DFT results

Formula & Case & Theory & Remark & net per-cycle Ir growth at 200 °C [atoms/nm²] \\
\hline
thermal ALD of Ir on Ir(111) from IrCl(CO)3, then O2, then CH3OH & doses: 10 Pa for 2 s then 100 Pa for 10 s then 100 Pa for 10 s, with 5 s purges & a mean-field microkinetic model on r2SCAN+rVV10//rev-vdW-DF2 (worse than guessing on published processes) & this model missed its lab check; the model has no sink for the precursor's carbon, so any that stays limits growth; no growth of Ir; that may be false, as this functional puts deposition too far uphill & 0.025 \\